DFT results

At the DFT-r2SCAN level, LiB12 (space group I-42m) shows a net moment of 0.00 μB/atom. According to HSEsol, Sn<sub>2</sub>Ba<sub>6</sub>NI (space group #14) has a volume of 39.7 Å³/atom. According to DFT-r2SCAN, the (01-12) surface plane of MoO<sub>3</sub> (space group #148) (remark: perhaps lowered by a distortion) has a surface energy of 0.52 J/m2. At the DFT-HSE06 level, ordered Ga<sub>0.75</sub>Al<sub>0.25</sub>Sb (space group #121) shows a calculated least direct gap of 1.15 eV. According to DFT-HSE06, IrZnGa2 (space group P42nm) has a calculated least direct gap of 1.18 eV. At the DFT-r2SCAN level, Hf<sub>2</sub>O (space group #136) shows a volume of 15.4 Å³/atom. At the DFT-r2SCAN level, the (01-13) surface plane of YLi<sub>3</sub>As<sub>2</sub> (space group #164) shows a surface energy of 0.77 J/m2. According to DFT-r2SCAN, Ga<sub>2</sub>La<sub>2</sub>PbBaO<sub>8</sub> (space group #4) has an energy of formation of -2.72 eV/atom.